Simulation summary

Within r2SCAN+rVV10, TiNi2In (Fm-3m) is found to have an average DOS within approximately ±0.2 eV of the Fermi level of 0.820 states/eV per atom and a mean Fermi speed of 2.973 10⁵ m/s.
Within DFT-PBEsol, ZrW₂Mo₂C₅ (zirconium tungsten molybdenum carbide) (No. 156) is found to have an average DOS within approximately ±0.2 eV of the Fermi level of 0.378 states/eV per atom, a Voigt–Reuss–Hill shear modulus of 202.2 GPa, a VRH-averaged elastic modulus E of 505.5 GPa, an elastic constant C11 of 589.2 GPa, an elastic constant C12 of 209.7 GPa and an elastic constant C13 of 154.8 GPa.